Computed values

[GGA-PBEsol] CuAl3 in Pm-3n, #223: volume = 15.0 A^3/atom